Calculated properties

(101)-oriented CaY₃O₂N₂ surface in C2/m by r2SCAN => work function Φ 2.39 eV